Formula; Symmetry; Case; Method; Remark; Ionization energy [eV]
Pt3VS4Se4; Pm; 2D sheet, 2 ML; rVV10; doubtful; 5.5
CoSc2As(110) surface; Amm2; slab thickness = 7.8 Å; r²SCAN+rVV10; -; 3.9
Ga6SbAs5(10-10) surface; P31m; slab thickness = 18.2 Å; HSE06@PBE; -; 5.1
Ba4GeBr4(010) surface; C2/m; slab thickness = 9.5 Å; HISS+SOC; -; 2.6
BaCF(010) surface; C2/m; slab thickness = 10.8 Å; HSE; -; 4.8
Ga4NP3(11-20) surface; P3m1; slab thickness = 3.7 Å; HSE; -; 6.3
Cu2Cs2SSe(010) surface; Amm2; slab thickness = 5.4 Å; HSE; -; 2.9
Pb3SnSe3Te; P4mm; (110) surface, 6.3 Å film; GGA-PBEsol; -; 3.9
NiCs2Po2(010) surface; Immm; slab thickness = 8.4 Å; r²SCAN+rVV10; -; 3.4
MnSe; P63mc; (10-10) surface, 10.8 Å film; SCAN+rVV10; not the ground state; 4.8
NiVBaAs2(100) surface; I-4m2; slab thickness = 4.0 Å; r²SCAN; -; 4.3
PdBa2PH(100) surface; P2_1/m; slab thickness = 13.0 Å; N12-SX; -; 1.6